When cubic MgAl2O4 (111) on a rhombohedral MgTiO3 (01-12) substrate is calculated with r²SCAN+rVV10 with HSE06 band edges, the barrier height for holes going from MgAl2O4 to MgTiO3 is 0.24 eV and the barrier height for electrons going from MgTiO3 to MgAl2O4 is 2.25 eV.
We ran r²SCAN+rVV10 with HSE06 band edges on InSe (0001) [P-6m2] on a cubic GeTe (111) substrate and found that its barrier height for holes going from InSe to GeTe is -1.11 eV and its barrier height for electrons going from GeTe to InSe is -0.29 eV.